Simulation summary

TlAlBi₂ (P4/mmm, tetragonal); PET-MAD-S 1.6 (machine-learned potential); K0 31 GPa